| Formula | Symmetry | Case | Theory | Remark | Result |
|---|---|---|---|---|---|
| gaseous Ge(hmds)2⁻ | - | doublet, anion of: bis(bis(trimethylsilyl)amido)germanium | ωB97X-D3(BJ) | - | center–ligand internuclear distance R(Ge–N) 2.000 Å; N–Ge–N angle 100 degrees |
| amorphous In-Ga mixed oxide with a molar In-to-Ga ratio of 1:5 | - | Ga atom (bonded to 5 O at 1.90 to 2.14 Å), defect-free, quenched sample 4 | HSE06 on r2SCAN geometries | such values missed their lab check; a learned potential made the glass | C_Q(⁷¹Ga) 27.6 MHz |
| reaction AlH3(N(CH3)3)* → AlH2(N(CH3)3)* + H* on Rh(111) precovered with 2.5 Me-amd per nm² | - | 1.57 nm² cell, Me-amd: N,N'-dimethylacetamidinate | harmonic transition-state theory on rev-vdW-DF2 | this method missed its lab check on clean surfaces' barriers; it may split as it lands; may be too fast, as any rise to the separated fragments isn't counted | base-10 logarithm of the forward reaction rate constant in s⁻¹ at 200 °C 12.2; base-10 logarithm of the forward reaction rate constant in s⁻¹ at 300 °C 12.4; base-10 logarithm of the forward reaction rate constant in s⁻¹ at 400 °C 12.4 |
| a 4-atom Pd cluster on bare TaC(100) | - | lowest form found, unreacted with the surface | r2SCAN+rVV10 | this method missed its lab check | energy gain per atom on clustering of isolated adatoms (positive if clustering is favorable) 0.50 eV; reaction energy for cluster(N) → cluster(N−1) + isolated adatom, all adsorbed 0.83 eV; cohesive energy per atom of the adsorbed cluster, including its bonding to the surface, vs. free atoms (positive = bound) 4.12 eV; E_frag (2 + 2 atoms, fragments adsorbed) 0.81 eV |
| InF3 (01-12) surface | - | ligand transfer F* + HCOOH → HCOO* + HF, which hands HCOO to a top In atom (originally bonded to 6 F), 1.17 nm² cell | r2SCAN+rVV10 | the product has a lower form | ΔE_ZPE for the reaction, from isolated reactants to isolated products -0.11 eV |
| MgO | Fm-3m | Hf on Mg's site, charge +1, 1 unpaired electron | r2SCAN meta-GGA | - | off-center displacement of Hf 0.00 Å |
| clean GaAs(110) | - | F atom (bonded to Ga of the surface) of reacted F2 (split into F (on As) and F (on Ga)), coverage 0.74 per nm² | r2SCAN ΔSCF on r2SCAN+rVV10 geometries | its lab check passed, but had no case like this; other products may be lower | F 1s core-level binding energy (CLBE, from the surface's pre-adsorption vacuum level, aligned to one measured peak) 688.15 eV |
| amorphous Ga-Zn mixed oxide with a molar Ga-to-Zn ratio of 1:1 | - | O atom (bonded to 3 Ga; 3.72 Å from the defect) at an O vacancy holding one H (charge +1; as H on metal; the missing O was bonded to 2 Ga and 1 Zn; nearest metals Zn at 1.9 Å, Ga at 2.0 Å, Ga at 3.1 Å, Zn at 3.3 Å and Zn at 3.5 Å) | r2SCAN meta-GGA | not checked against measurements; a learned potential made the glass; without the cell's charged background, about 0.2 eV higher per unit of positive charge; with the core hole its sign may differ | initial-state O 1s core-level binding energy shift relative to the O average in the defect-free film 0.32 eV; O 1s binding energy shift in the initial-state approximation, relative to the same atom without the defect -0.07 eV |
| cubic Y2O3 | Ia-3 | N on O's site next to N on O's site, charge +1, C2 symmetry, local vibrational mode: the only one, mainly a stretch of N-N | r2SCAN meta-GGA | its lab check passed, but had no case like this | harmonic wavenumber 1062 1/cm; harmonic vibrational wavenumber after double ¹⁴N → ¹⁵N substitution of the defect's two N atoms 1027 1/cm |
| Si–O bond scission in Si(CH3)(OH)2-OSiH3, a molecular model of low-k organosilicate glass, via acidic hydrolysis with H3O⁺ in water | - | 1 further explicit water, etchant at 1 mol/L, associative path | LC-ωPBE-D3(BJ)/SMD//B3LYP-D4 | this method missed its lab check; with so few waters the separated reactants lie too high, so the etchant seems too reactive | ΔG(separated reactants → reactant complex) at 25 °C 21.1 kJ mol⁻¹; Gibbs free energy difference ΔG at 25 °C of transition state 1 (Si-O formation accompanied by H transfer) with respect to the sum of the isolated reactants 77.4 kJ mol⁻¹; relative Gibbs energy of the intermediate adduct (25 °C, separated reactants taken as zero) 76.8 kJ mol⁻¹; ΔG_TS2 (Si-O breaking + H transfer, T = 25 °C, relative to the free reactants) 81.0 kJ mol⁻¹; G(product complex) − G(separated reactants) at 25 °C 45.3 kJ mol⁻¹ |
| AlH2(dmap) adsorbed on Ni(111) | - | dmap: 1-dimethylamino-2-propoxide | rev-vdW-DF2 | some starts fell apart, so it may be short-lived | max. C-N bond length (adsorbate) 1.52 Å; max. Al-H bond length (adsorbate) 1.92 Å |
| the reaction Al(CH3)2Cl* → Al(CH3)2* + Cl* on Al/Sc-terminated Al3Sc(111) precovered with 2.5 Me-amd per nm² | - | 2.03 nm² cell, Me-amd: N,N'-dimethylacetamidinate | rev-vdW-DF2 | this method missed its lab check on clean surfaces' barriers | activation barrier relative to the adsorbed reactant 0.29 eV; transition-state energy referenced to the vapour-phase reactant -0.91 eV |